{"compound": "Sr2SbF7", "space_group": "C2/c", "method": "DFT-PBE", "computed energy gap [eV]": 4.99}
{"compound": "K6BiH2I", "space_group": "Fm-3m", "method": "r²SCAN+rVV10", "cell volume per atom [Å³ per atom]": 31.5}